Compound  Method  Remark  Reaction energy (each species adsorbed separately) [eV]
CC(CF₃)O* → CF₃CO* + C* on Rh(100)  rev-vdW-DF2  not checked against measurements  -1.20